Calculated properties

r2SCAN+rVV10 run on Cd₃TeSe₂ (#43) finished: formation enthalpy = -0.65 eV atom⁻¹
r2SCAN+rVV10 run on La3AgSiS7 (P63) finished: formation enthalpy = -1.88 eV atom⁻¹
r2SCAN+rVV10 run on Sn₂Be₂As₃P (#5) finished: formation enthalpy = -0.26 eV atom⁻¹
r2SCAN+rVV10 run on HgCu₂GeTe₂Se₂ (#5) finished: formation enthalpy = -0.20 eV atom⁻¹